DFT results

Q: What does hybrid DFT (HSE06) give for a substitutional Ga impurity at the Si site in hexagonal Zr3C2Si (P63/mmc, hexagonal) (site fraction 1/8)?
A: The N(E) within ~0.4 eV of EF is 0.230 states/eV per atom.